* triclinic Ge₄O₁₀Ti in P1̄: TASK calculated smallest vertical gap minus fundamental gap at the TASK level 0.13 eV
* orthorhombic K₃LiO₇P₂ in C222₁: r2SCAN+rVV10 mean atomic volume 14.1 Å3/atom
* tetragonal CaPd₂Sc in P4/mmm: DFT-PBEsol resistivity of a square wire of width 8 nm at 300 K 14.3 micro-ohm cm
* Sr4Al6O12S in I-43m: DFT-HSE06 calculated min. direct gap 4.45 eV, calculated E_g^SOC 4.44 eV
* trigonal BaCu₂S₄Sn in P3₁21, (0001) face: r2SCAN+rVV10 surface energy σ 0.66 J/m²
* rhombohedral KScTe₂ in R3̄m: DFT-HSE06 calculated min. direct gap 2.24 eV, calculated E_g^SOC 1.28 eV, ρ_calc 4.33 g/cc, formation energy with respect to competing phases -67 meV atom⁻¹
* cubic Er₆S₈Y in Fm3̄m: r2SCAN+rVV10 (remark: 4f moments left out) total magnetic moment per atom 0.00 μB/atom
* NaLiGeF6 in P312: r2SCAN+rVV10 rigidity modulus 24 GPa, E-modulus 61 GPa